DFT results

GGA-PBEsol run on HgPbSe2 (P4/mmm, tetragonal) finished: C13 = 31.19 GPa, C33 = 117.1 GPa, C44 = 13.71 GPa, VRH Poisson's ratio = 0.336, polycrystalline longitudinal sound velocity = 3.091 km/s, shear sound speed (polycrystalline) = 1.538 km/s
PBEsol+D3 run on SnSiC2 (R3m) finished: C13 = 62.85 GPa, C33 = 391.7 GPa, C44 = 102.5 GPa
GGA-PBEsol run on MgZnSn2O6 (R3) finished: C13 = 89.65 GPa, C33 = 219.1 GPa, C44 = 49.41 GPa, VRH Poisson's ratio = 0.320, polycrystalline longitudinal sound velocity = 6.240 km/s, shear sound speed (polycrystalline) = 3.208 km/s
r²SCAN run on ZrSn3S8 (R-3m, rhombohedral) finished: C13 = 19.32 GPa, C33 = 86.81 GPa, C44 = 23.49 GPa, VRH Poisson's ratio = 0.240, polycrystalline longitudinal sound velocity = 4.402 km/s, shear sound speed (polycrystalline) = 2.576 km/s